First-principles data

Ca adatom on the Ca-terminated C15 Al$_2$Ca(111) surface, terminating atoms displaced, lowest energy found at the periodicity of the truncated bulk by r2SCAN + transition-state theory with r2SCAN vibrations (remark: this method missed its lab check on pure metals' adatoms; uses lower magnetic states in which it wasn't relaxed; this form of the face wouldn't be stable in equilibrium) => common logarithm of the diffusion coefficient of the individual defect in cm²/s at 300 °C -5.4, log10 of the mass-transfer surface diffusivity δ$_s$·D$_s$ in cm^3/s at 100 °C, stoichiometric composition -30.8, log10 of the mass-transfer surface diffusivity δ$_s$·D$_s$ in cm^3/s at 300 °C, stoichiometric composition -23.0, log10 of the mass-transfer surface diffusivity δ$_s$·D$_s$ in cm^3/s at 400 °C, stoichiometric composition -20.9
Al adatom on Al/Nb-terminated D022 Al3Nb(112), ideal bulk-truncated surface by RPBE + transition-state theory with r2SCAN vibrations (remark: the same calculation in r2SCAN missed its lab check on pure metals' adatoms; uses lower magnetic states in which it wasn't relaxed) => base-10 logarithm of the defect diffusion coefficient (cm²/s) across [11-1] at 300 °C -5.0, log10(δD_s / cm³ s⁻¹) at 100 °C across [11-1], stoichiometric crystal -23.7, log10(δD_s / cm³ s⁻¹) at 300 °C across [11-1], stoichiometric crystal -18.8, log10(δD_s / cm³ s⁻¹) at 400 °C across [11-1], stoichiometric crystal -17.5
Al3Ir in P63/mmc, interstitial Ir by r2SCAN + transition-state theory with r2SCAN vibrations (remark: this method missed its lab check on diffusion in compounds; a lower path may exist; may depend on the cell's size; may not be converged with the cell's size; the crystal distorts easily, so it may depend on the cell; an unusually large prefactor, for which the harmonic approximation is untested) => log₁₀ of the defect's own diffusivity parallel to c (cm²/s, not multiplied by defect concentration) at 300 °C -20.7
Si atom adsorbed on the Si termination of ThSi$_2$-type LaSi$_2$(112), ideal surface with the energetically preferred termination by PBEsol + transition-state theory with r2SCAN vibrations (remark: the same calculation in r2SCAN missed its lab check on pure metals' adatoms; this ideal face wouldn't be stable in equilibrium) => base-10 logarithm of the defect diffusion coefficient (cm²/s) across [-110] at 300 °C -13.8
orthorhombic ScSi in Cmcm, Si on Sc's site paired with one Sc vacancy by PBEsol + transition-state theory with r2SCAN vibrations (remark: the same calculation in r2SCAN missed its lab check on diffusion in compounds; its lowest form is 2 × Sc vacancy plus Si interstitial; a lower path may exist) => log10 D$_d$ ∥ a (defect diffusivity in cm²/s, T = 300 °C) -18.1
monoclinic AuAl in P2$_1$/m, Au on Al's site paired with one Al vacancy, unit cell angle β = 92° by RPBE + transition-state theory with r2SCAN vibrations (remark: the same calculation in r2SCAN missed its lab check on diffusion in compounds; a lower path may exist) => log₁₀(D$_{def}$/(cm² s⁻¹)) at 300 °C across (001) -9.0
orthorhombic CaSi in Cmcm, point defect V$_{\mathrm{Ca}}$ by PBEsol + transition-state theory with r2SCAN vibrations (remark: the same calculation in r2SCAN missed its lab check on diffusion in compounds) => log₁₀ of the defect's own diffusivity parallel to b (cm²/s, not multiplied by defect concentration) at 300 °C -12.0
Pt adatom on Al/Pt-terminated fluorite PtAl2(110), ideal bulk-truncated surface by PBEsol + transition-state theory with r2SCAN vibrations (remark: the same calculation in r2SCAN missed its lab check on pure metals' adatoms; this ideal face wouldn't be stable in equilibrium) => base-10 logarithm of the defect diffusion coefficient (cm²/s) across [-110] at 300 °C -25.7
cubic PtAl in P2$_1$3, Pt on Al's site paired with one Al vacancy by PBEsol + transition-state theory with r2SCAN vibrations (remark: the same calculation in r2SCAN missed its lab check on diffusion in compounds) => lg D of the migrating defect, D in cm² s⁻¹, 300 °C -12.8
Ca adatom on the terminating Al layer of the I4/mmm Al$_4$Ca(101) slab, ideal surface with the energetically preferred termination by r2SCAN + transition-state theory with r2SCAN vibrations (remark: this method missed its lab check on pure metals' adatoms; a lower path may exist; this ideal face wouldn't be stable in equilibrium) => log10 of the single-defect diffusivity in the [010] direction in cm² s⁻¹ at 300 °C -14.7
the Si adatom on Pt-terminated I4/mmm Pt2Si(101), ideal cut, lowest-energy termination by RPBE + transition-state theory with r2SCAN vibrations (remark: the same calculation in r2SCAN missed its lab check on pure metals' adatoms; this ideal face wouldn't be stable in equilibrium) => log10 of the single-defect diffusivity in the [010] direction in cm² s⁻¹ at 300 °C -5.8, log10 of the surface mass-transport diffusivity δD (cm³/s) at 100 °C along [010], stoichiometric crystal -27.9, log10 of the surface mass-transport diffusivity δD (cm³/s) at 300 °C along [010], stoichiometric crystal -21.7, log10 of the surface mass-transport diffusivity δD (cm³/s) at 400 °C along [010], stoichiometric crystal -20.0
orthorhombic IrSi in Pnma, point defect Ir$_{\mathrm{i}}$ by RPBE + transition-state theory with r2SCAN vibrations (remark: the same calculation in r2SCAN missed its lab check on diffusion in compounds; the perfect crystal would probably distort at 0 K; a lower path may exist; the crystal distorts easily, so it may depend on the cell) => log₁₀ of the defect's own diffusivity parallel to c (cm²/s, not multiplied by defect concentration) at 300 °C -18.5
trigonal Pt$_2$Al$_3$ in P-3m1, Pt on Al's site paired with one Al vacancy by PBEsol + transition-state theory with r2SCAN vibrations (remark: the same calculation in r2SCAN missed its lab check on diffusion in compounds; its lowest form is 2 × Al vacancy plus Pt interstitial; a lower path may exist) => log₁₀ of the defect's own diffusivity parallel to c (cm²/s, not multiplied by defect concentration) at 300 °C -12.8
Al vacancy on Al-terminated D023 Al3Zr(112), ideal surface with the energetically preferred termination by PBEsol + transition-state theory with r2SCAN vibrations (remark: the same calculation in r2SCAN missed its lab check on pure metals' adatoms) => log10 of the single-defect diffusivity in the [-110] direction in cm² s⁻¹ at 300 °C -8.1, log10 of the surface mass-transport diffusivity δD (cm³/s) at 100 °C along [-110], stoichiometric crystal -36.1, log10 of the surface mass-transport diffusivity δD (cm³/s) at 300 °C along [-110], stoichiometric crystal -26.8, log10 of the surface mass-transport diffusivity δD (cm³/s) at 400 °C along [-110], stoichiometric crystal -24.2
Cu adatom on the (111) surface of fcc Cu, ideal bulk-truncated surface by RPBE + transition-state theory with r2SCAN vibrations (remark: the same calculation in r2SCAN missed its lab check; the barrier is too low for transition-state theory) => common logarithm of the diffusion coefficient of the individual defect in cm²/s at 300 °C -4.0, log10 of the mass-transport surface diffusion coefficient multiplied by layer thickness (δD, cm³/s) at 100 °C -20.1, log10 of the mass-transport surface diffusion coefficient multiplied by layer thickness (δD, cm³/s) at 300 °C -16.6, log10 of the mass-transport surface diffusion coefficient multiplied by layer thickness (δD, cm³/s) at 400 °C -15.6
orthorhombic Rh$_2$Si in Pnma, Rh on Si's site paired with one Si vacancy by RPBE + transition-state theory with r2SCAN vibrations (remark: the same calculation in r2SCAN missed its lab check on diffusion in compounds; a lower path may exist) => log10 D$_d$ ∥ a (defect diffusivity in cm²/s, T = 300 °C) -22.2
Al8Mo3 in C2/m, Al on Mo's site paired with one Mo vacancy, cell with β = 101° by r2SCAN + transition-state theory with r2SCAN vibrations (remark: this method missed its lab check on diffusion in compounds; a lower path may exist; uses lower magnetic states in which it wasn't relaxed; an unusually large prefactor, for which the harmonic approximation is untested) => log10 D$_d$ ∥ a (defect diffusivity in cm²/s, T = 300 °C) -48.2
Mo adatom on Mo/Si-terminated A15 Mo3Si(100), ideal surface with the energetically preferred termination by r2SCAN + transition-state theory with r2SCAN vibrations (remark: this method missed its lab check on pure metals' adatoms) => decimal logarithm of the defect diffusivity D$_{def}$ in cm²/s at 300 °C for the slower of two mutually perpendicular directions in the surface plane -18.3, log₁₀(δD_s in cm³/s) at 100 °C (slower of two orthogonal surface directions, stoichiometric crystal) -52.1, log₁₀(δD_s in cm³/s) at 300 °C (slower of two orthogonal surface directions, stoichiometric crystal) -37.2, log₁₀(δD_s in cm³/s) at 400 °C (slower of two orthogonal surface directions, stoichiometric crystal) -33.1
monoclinic CuAl in C2/m, point defect Al$_{\mathrm{i}}$, unit cell angle β = 125° by RPBE + transition-state theory with r2SCAN vibrations (remark: the same calculation in r2SCAN missed its lab check on diffusion in compounds; its lowest form is Al on Cu's site plus Cu interstitial) => log₁₀ of the defect's own diffusivity parallel to b (cm²/s, not multiplied by defect concentration) at 300 °C -8.5
tetragonal Zr$_2$Si in I4/mcm, point defect Zr$_{\mathrm{i}}$ by r2SCAN + transition-state theory with r2SCAN vibrations (remark: this method missed its lab check on diffusion in compounds; a lower path may exist) => base-10 logarithm of the point-defect diffusivity (cm²/s) at 300 °C for migration within the basal plane -5.2
LuSi in Cmcm, interstitial Si by RPBE + transition-state theory with r2SCAN vibrations (remark: the same calculation in r2SCAN missed its lab check on diffusion in compounds) => log₁₀ of the defect's own diffusivity parallel to c (cm²/s, not multiplied by defect concentration) at 300 °C -10.1
Si adatom on the Si-terminated (10-11) surface of C40 NbSi$_2$, terminating atoms displaced, lowest energy found at the periodicity of the truncated bulk by r2SCAN + transition-state theory with r2SCAN vibrations (remark: this method missed its lab check on pure metals' adatoms; a lower path may exist; this form of the face wouldn't be stable in equilibrium) => base-10 logarithm of the defect diffusion coefficient (cm²/s) across [010] at 300 °C -7.5
Ru vacancy on Ru/Si-terminated Pnma Ru2Si(010), ideal bulk-truncated surface by r2SCAN + transition-state theory with r2SCAN vibrations (remark: this method missed its lab check on pure metals' adatoms; a lower path may exist; may include the magnetism of the slab's underside; uses lower magnetic states in which it wasn't relaxed; this ideal face wouldn't be stable in equilibrium) => log10 of the single-defect diffusivity in the [100] direction in cm² s⁻¹ at 300 °C -15.3, log10 of the surface mass-transport diffusivity δD (cm³/s) at 100 °C along [100], stoichiometric crystal -40.8, log10 of the surface mass-transport diffusivity δD (cm³/s) at 300 °C along [100], stoichiometric crystal -30.0, log10 of the surface mass-transport diffusivity δD (cm³/s) at 400 °C along [100], stoichiometric crystal -27.0
single Hf vacancy at the mixed Al/Hf-terminated HfAl(001) surface (CrB type), ideal bulk-truncated surface by PBEsol + transition-state theory with r2SCAN vibrations (remark: the same calculation in r2SCAN missed its lab check on pure metals' adatoms; its lowest form is Al vacancy plus Al on Hf's site; this ideal face wouldn't be stable in equilibrium) => log10 of the single-defect diffusivity in the [100] direction in cm² s⁻¹ at 300 °C -16.4, log10 of the surface mass-transport diffusivity δD (cm³/s) at 100 °C along [100], stoichiometric crystal -41.3, log10 of the surface mass-transport diffusivity δD (cm³/s) at 300 °C along [100], stoichiometric crystal -30.0, log10 of the surface mass-transport diffusivity δD (cm³/s) at 400 °C along [100], stoichiometric crystal -26.8
extra Pd atom adsorbed on the terminating Pd/Si layer of Fe$_2$P-type Pd$_2$Si(0001), ideal surface with the energetically preferred termination by PBEsol + transition-state theory with r2SCAN vibrations (remark: the same calculation in r2SCAN missed its lab check on pure metals' adatoms; the vibrations may not be converged with the k-points; the crystal distorts easily, so it may depend on the cell; may be far off, as the crystal is nearly unstable) => common logarithm of the diffusion coefficient of the individual defect in cm²/s at 300 °C -8.4, log10 of the mass-transfer surface diffusivity δ$_s$·D$_s$ in cm^3/s at 100 °C, stoichiometric composition -27.6, log10 of the mass-transfer surface diffusivity δ$_s$·D$_s$ in cm^3/s at 300 °C, stoichiometric composition -21.8, log10 of the mass-transfer surface diffusivity δ$_s$·D$_s$ in cm^3/s at 400 °C, stoichiometric composition -20.2
hexagonal Al$_5$W in P6$_3$22, point defect V$_{\mathrm{Al}}$ by r2SCAN + transition-state theory with r2SCAN vibrations (remark: this method missed its lab check on diffusion in compounds) => log₁₀ of the defect's own diffusivity parallel to c (cm²/s, not multiplied by defect concentration) at 300 °C -9.7
single Os vacancy on Al-terminated OsAl(111) (CsCl type), ideal surface with the energetically preferred termination by r2SCAN + transition-state theory with r2SCAN vibrations (remark: this method missed its lab check on pure metals' adatoms; may depend on the cell's size; uses lower magnetic states in which it wasn't relaxed; this ideal face wouldn't be stable in equilibrium) => common logarithm of the diffusion coefficient of the individual defect in cm²/s at 300 °C -21.6
TiSi2 in Cmcm, Ti-Si divacancy by PBEsol + transition-state theory with r2SCAN vibrations (remark: the same calculation in r2SCAN missed its lab check on diffusion in compounds; a lower path may exist) => log₁₀ of the defect's own diffusivity parallel to b (cm²/s, not multiplied by defect concentration) at 300 °C -26.7
extra Rh atom adsorbed on the terminating Rh/Si layer of MnP-type RhSi(010), ideal bulk-truncated surface by r2SCAN + transition-state theory with r2SCAN vibrations (remark: this method missed its lab check on pure metals' adatoms; a lower path may exist) => base-10 logarithm of the defect diffusion coefficient (cm²/s) across [100] at 300 °C -21.5, log10(δD_s / cm³ s⁻¹) at 100 °C across [100], stoichiometric crystal -45.8, log10(δD_s / cm³ s⁻¹) at 300 °C across [100], stoichiometric crystal -32.7, log10(δD_s / cm³ s⁻¹) at 400 °C across [100], stoichiometric crystal -29.1
Ni vacancy on Ni-terminated δ-Ni2Si(100), ideal surface with the energetically preferred termination by RPBE + transition-state theory with r2SCAN vibrations (remark: the same calculation in r2SCAN missed its lab check on pure metals' adatoms) => log10 of the single-defect diffusivity in the [010] direction in cm² s⁻¹ at 300 °C -10.0, log10 of the surface mass-transport diffusivity δD (cm³/s) at 100 °C along [010], stoichiometric crystal -25.3, log10 of the surface mass-transport diffusivity δD (cm³/s) at 300 °C along [010], stoichiometric crystal -20.1, log10 of the surface mass-transport diffusivity δD (cm³/s) at 400 °C along [010], stoichiometric crystal -18.7
cubic Al$_2$Sc in Fd-3m, Sc on Al's site paired with one Al vacancy by RPBE + transition-state theory with r2SCAN vibrations (remark: the same calculation in r2SCAN missed its lab check on diffusion in compounds) => lg D of the migrating defect, D in cm² s⁻¹, 300 °C -10.5
cubic LiAl in Fd-3m, point defect Al$_{\mathrm{i}}$ by r2SCAN + transition-state theory with r2SCAN vibrations (remark: this method missed its lab check on diffusion in compounds; its lowest form is Al on Li's site plus Li interstitial) => lg D of the migrating defect, D in cm² s⁻¹, 300 °C -4.1